| Compound | Symmetry | System | Functional | Remark | Result |
|---|---|---|---|---|---|
| wurtzite AlN | P63mc | Zr–Zr complex (Zr_{Al}–Zr_{Al}), charge -1, spin 1/2, about Cs symmetry, nucleus: Al with 4 N at 1.80 to 1.92 Å, 3.2 Å from the atom with the most spin, mean of 2 alike | PBEsol on HSE06 geometries | - | ²⁷Al CQ -4.63 MHz; atomic spin population (Voronoi partitioning) 0.009 electrons |
| the reaction H2O2* → OOH* + H* on Rh(111) precovered with 1.9 (EtCp) per nm² | - | 1.57 nm² cell | r²SCAN+rVV10//rev-vdW-DF2 | the same calculation in rev-vdW-DF2 missed its lab check on clean surfaces' barriers; any barrier to entering the layer is left out; the slab's lower magnetic state isn't used; a reactant or product has no intact minimum | transition-state energy relative to the gas-phase reactant -0.22 eV |